{"compound": "non-crystalline HfO2 with 6.7 surface OH groups per square nanometer", "system": "reaction O-H* + SiMe2(nOct)(NMe2) → O-SiMe2(nOct)* + HNMe2 (SiMe2(nOct)(NMe2) = (dimethylamino)dimethyl(octyl)silane), 2.39 nm² surface unit cell, gas-phase pressure of 10 Pa", "method": "transition-state theory on ωB97M-V//r²SCAN+rVV10", "remark": "r2SCAN+rVV10 missed its lab check on sticking probabilities; a lower path may exist; includes a rearrangement of the surface; one patch of a glass that a learned potential made", "Arrhenius Ea of the reaction from the adsorbed state at 250 °C [eV]": 1.62, "common logarithm of the forward reaction rate coefficient (per second, from the adsorbed state) at 250 °C": -5.5}